With DFT (r2SCAN), we obtain for Ca<sub>6</sub>Tl<sub>5</sub>Sn (Cmmm) a unscreened plasma energy of free electrons of 5.39 eV, a least unscreened plasma energy over polarisations of 4.61 eV, a lowest plasmon of 10.67 eV, a plasmonic quality −ε1/ε2 at 633 nm of 1.6, a sunlight absorbed by an opaque piece of 27 % and a daylight through a 10 nm film of 48 %. Calculations on Ni<sub>3</sub>Te<sub>2</sub> (Ibam) with DFT (r2SCAN) yield a unscreened plasma energy of free electrons of 4.13 eV, a least unscreened plasma energy over polarisations of 3.34 eV, a lowest plasmon of 17.98 eV, a plasmonic quality −ε1/ε2 at 633 nm of 0.36, a sunlight absorbed by an opaque piece of 39 % and a daylight through a 10 nm film of 32 %. With DFT (r2SCAN), we obtain for Mn<sub>2</sub>FeNi (P4mm) a unscreened plasma energy of free electrons of 3.07 eV, a least unscreened plasma energy over polarisations of 1.37 eV, a lowest plasmon of 12.54 eV, a plasmonic quality −ε1/ε2 at 633 nm of 0.36, a sunlight absorbed by an opaque piece of 37 % and a daylight through a 10 nm film of 22 %. Calculations on Pd7SnSe2 (I4/mmm) with DFT (r2SCAN) yield a unscreened plasma energy of free electrons of 3.77 eV, a least unscreened plasma energy over polarisations of 3.49 eV, a plasmonic quality −ε1/ε2 at 633 nm of 0.38, a sunlight absorbed by an opaque piece of 40 %, a daylight through a 10 nm film of 33 % and a width of hyperbolic range of 0.00 eV. Calculations on La<sub>2</sub>MgIr<sub>2</sub> (Immm) with DFT (r2SCAN) yield a unscreened plasma energy of free electrons of 3.93 eV, a least unscreened plasma energy over polarisations of 3.69 eV, a lowest plasmon of 11.75 eV, a sunlight absorbed by an opaque piece of 48 %, a daylight through a 10 nm film of 29 % and a width of hyperbolic range of 0.00 eV. With r²SCAN+rVV10, we obtain for La<sub>6</sub>AsS<sub>5</sub> (C2/m) a unscreened plasma energy of free electrons of 4.87 eV, a least unscreened plasma energy over polarisations of 4.79 eV, a lowest plasmon of 2.05 eV, a width of clear window above plasmon of 0.00 eV, a plasmonic quality −ε1/ε2 at 633 nm of 0.45 and a sunlight absorbed by an opaque piece of 44 %. Calculations on AgAu4Zn4 (I4/m) with DFT (r2SCAN) yield a unscreened plasma energy of free electrons of 7.72 eV, a least unscreened plasma energy over polarisations of 7.57 eV, a plasmonic quality −ε1/ε2 at 633 nm of 1.3, a sunlight absorbed by an opaque piece of 19 %, a daylight through a 10 nm film of 29 % and a width of hyperbolic range of 0.00 eV. Calculations on DyPtAs (P63/mmc) with DFT (r2SCAN) yield a unscreened plasma energy of free electrons of 3.00 eV, a least unscreened plasma energy over polarisations of 2.70 eV, a lowest plasmon of 14.87 eV, a sunlight absorbed by an opaque piece of 52 %, a daylight through a 10 nm film of 31 % and a width of hyperbolic range of 0.00 eV. With r²SCAN+rVV10, we obtain for BaAu3Sb (Cmcm) a unscreened plasma energy of free electrons of 2.27 eV, a least unscreened plasma energy over polarisations of 2.14 eV, a lowest plasmon of 10.54 eV, a plasmonic quality −ε1/ε2 at 633 nm of 0.05, a sunlight absorbed by an opaque piece of 43 % and a daylight through a 10 nm film of 27 %. With r²SCAN+rVV10, we obtain for LaSnSb2 (P4/nmm) a unscreened plasma energy of free electrons of 4.98 eV, a least unscreened plasma energy over polarisations of 2.94 eV, a lowest plasmon of 14.30 eV, a plasmonic quality −ε1/ε2 at 633 nm of 0.28, a sunlight absorbed by an opaque piece of 35 % and a daylight through a 10 nm film of 25 %. With DFT (r2SCAN), we obtain for Y2Rh3PdIn2 (P3m1) a unscreened plasma energy of free electrons of 3.81 eV, a least unscreened plasma energy over polarisations of 3.06 eV, a lowest plasmon of 12.02 eV, a plasmonic quality −ε1/ε2 at 633 nm of 0.27, a sunlight absorbed by an opaque piece of 39 % and a daylight through a 10 nm film of 27 %. Calculations on Sc<sub>3</sub>ZnC (Imma) with DFT (r2SCAN) yield a unscreened plasma energy of free electrons of 2.06 eV, a least unscreened plasma energy over polarisations of 1.70 eV, a lowest plasmon of 13.87 eV, a sunlight absorbed by an opaque piece of 53 %, a daylight through a 10 nm film of 25 % and a width of hyperbolic range of 0.00 eV. Calculations on BaCu<sub>2</sub>BSe<sub>4</sub> (I-42m) with DFT (r2SCAN) yield a unscreened plasma energy of free electrons of 2.11 eV, a least unscreened plasma energy over polarisations of 2.01 eV, a lowest plasmon of 14.46 eV, a sunlight absorbed by an opaque piece of 75 %, a daylight through a 10 nm film of 83 % and a width of hyperbolic range of 0.00 eV. With DFT (r2SCAN), we obtain for Ba<sub>5</sub>Si<sub>3</sub>F (I4/mcm) a unscreened plasma energy of free electrons of 1.74 eV, a least unscreened plasma energy over polarisations of 0.72 eV, a lowest plasmon of 8.79 eV, a sunlight absorbed by an opaque piece of 60 %, a daylight through a 10 nm film of 36 % and a width of hyperbolic range of 0.22 eV. With DFT (r2SCAN), we obtain for CaNi<sub>3</sub>PtB (P6/mmm) a unscreened plasma energy of free electrons of 3.35 eV, a least unscreened plasma energy over polarisations of 3.07 eV, a lowest plasmon of 8.84 eV, a plasmonic quality −ε1/ε2 at 633 nm of 0.16, a sunlight absorbed by an opaque piece of 42 % and a daylight through a 10 nm film of 27 %. With DFT (r2SCAN), we obtain for Ru (Fmm2) a unscreened plasma energy of free electrons of 7.85 eV, a least unscreened plasma energy over polarisations of 5.42 eV, a lowest plasmon of 10.72 eV, a plasmonic quality −ε1/ε2 at 633 nm of 0.27, a sunlight absorbed by an opaque piece of 26 % and a daylight through a 10 nm film of 5 %. Calculations on Hf2RhCu (P4/mmm) with DFT (r2SCAN) yield a unscreened plasma energy of free electrons of 5.14 eV, a least unscreened plasma energy over polarisations of 4.67 eV, a lowest plasmon of 13.07 eV, a plasmonic quality −ε1/ε2 at 633 nm of 0.46, a sunlight absorbed by an opaque piece of 40 % and a daylight through a 10 nm film of 37 %. Calculations on Heusler NdAu2In with DFT (r2SCAN) yield a unscreened plasma energy of free electrons of 5.81 eV, a lowest plasmon of 12.06 eV, a plasmonic quality −ε1/ε2 at 633 nm of 1.4, a sunlight absorbed by an opaque piece of 30 %, a daylight through a 10 nm film of 40 % and a mean interband ε2 from 800 to 2500 nm of 47. Calculations on Sc5PtCu4 (P4/mmm) with DFT (r2SCAN) yield a unscreened plasma energy of free electrons of 5.06 eV, a least unscreened plasma energy over polarisations of 4.02 eV, a lowest plasmon of 12.87 eV, a plasmonic quality −ε1/ε2 at 633 nm of 0.60, a sunlight absorbed by an opaque piece of 39 % and a daylight through a 10 nm film of 55 %. Calculations on AgSn<sub>2</sub>Sb (R-3m) with r²SCAN+rVV10 yield a unscreened plasma energy of free electrons of 7.42 eV, a least unscreened plasma energy over polarisations of 7.20 eV, a lowest plasmon of 13.08 eV, a plasmonic quality −ε1/ε2 at 633 nm of 1.1, a sunlight absorbed by an opaque piece of 17 % and a daylight through a 10 nm film of 14 %. Calculations on LaZr<sub>4</sub>Se<sub>8</sub> (R-3m) with r²SCAN+rVV10 yield a unscreened plasma energy of free electrons of 3.12 eV, a least unscreened plasma energy over polarisations of 1.25 eV, a lowest plasmon of 1.34 eV, a width of clear window above plasmon of 0.43 eV, a sunlight absorbed by an opaque piece of 63 % and a daylight through a 10 nm film of 41 %. Calculations on Sc<sub>6</sub>RuSb<sub>2</sub> (P-62m) with DFT (r2SCAN) yield a unscreened plasma energy of free electrons of 1.75 eV, a least unscreened plasma energy over polarisations of 1.59 eV, a lowest plasmon of 14.84 eV, a sunlight absorbed by an opaque piece of 50 %, a daylight through a 10 nm film of 39 % and a width of hyperbolic range of 0.00 eV. With DFT (r2SCAN), we obtain for TiPd<sub>8</sub>Sb<sub>2</sub> (Immm) a unscreened plasma energy of free electrons of 2.69 eV, a least unscreened plasma energy over polarisations of 2.13 eV, a plasmonic quality −ε1/ε2 at 633 nm of 0.19, a sunlight absorbed by an opaque piece of 38 %, a daylight through a 10 nm film of 17 % and a width of hyperbolic range of 0.00 eV. With r²SCAN+rVV10, we obtain for rock salt CeAs a unscreened plasma energy of free electrons of 1.72 eV, a lowest plasmon of 10.85 eV, a sunlight absorbed by an opaque piece of 65 %, a daylight through a 10 nm film of 39 % and a mean interband ε2 from 800 to 2500 nm of 5.6.